Simulation summary

r2SCAN+rVV10 run on free-standing (101) slab of tetragonal (P42/nmc) Hf0.5Zr0.5O2 with 6 cation layers, 3.6 × 3.6 × 5.2 Å indexing cell, Hf and Zr planes alternating, bare, 2 Hf replaced by In with 1 O vacancy per 45 Å², dopants in the central layers (remark: not checked against measurements; the doped film is only metastable; includes a rearrangement of a face) finished: E_sol per In (bixbyite In2O3 → monoclinic HfO2) = 0.579 eV per In, magnitude of the dopant-induced change in the vacuum potential step across the slab = 0.33 eV
r2SCAN on r2SCAN+rVV10 geometries run on freestanding (-111)-oriented monoclinic ZrO2 (P21/c) thin film with a thickness of 6 cation layers, no surface passivation, In incorporated on Zr sites of the second cation layer from the top, 2 per 44 Å² cell along with 1 oxygen vacancy (remark: not checked against measurements; includes a move of the O vacancy to the surface) finished: E_sol per In (bixbyite In2O3 → monoclinic ZrO2) = 0.727 eV per In, ΔE_vac(doped) − ΔE_vac(undoped) with ΔE_vac taken as dopant-side face minus far face = -0.72 eV
one-shot HSE06 on r2SCAN+rVV10 orbitals and geometries run on substrate-free alpha-Al2O3 film (R-3c corundum) with (0001) orientation and 7 layers of cations, clean 2×2 slab cell, 1 In replacing Al per 78 Å² cell, dopants in the surface cation layer, indices w.r.t. the 4.8 × 4.8 × 13.0 Å cell (remark: not checked against measurements) finished: solution energy (taking up bixbyite In2O3 and giving off corundum) = 0.765 eV per In